compound  method  remark  electron barrier [eV]  hole barrier [eV]
I41/amd WB(001) on I-42m Cu2CdGeTe4(001)  r²SCAN+rVV10 with HSE06 band edges  this method failed a lab check: a barrier's change between two metals on one substrate  0.119  0.406